## ScAg2Si2 [I4/mmm]
SevenNet-l3i5 (machine-learned potential) results
heat of formation: -0.2 eV atom⁻¹

## Al2ZnSe4 [I-42m], +2% biaxial strain in the (110) plane, other dimensions held
hybrid DFT (HSE06) results
average nearest-neighbor distance ⟨dNN⟩: 2.433 Å
shortest center-to-vertex distance in the Zn coordination polyhedron: 2.491 Å
longest Zn bond length in the first coordination shell: 2.494 Å

## AlCuAg [Cc]
DFT-PBEsol results
remark: without LO-TO splitting
highest Γ-point phonon frequency: 310 cm⁻¹

## Pt3TeS5 [Cm]
rVV10 results
bulk modulus B: 50 GPa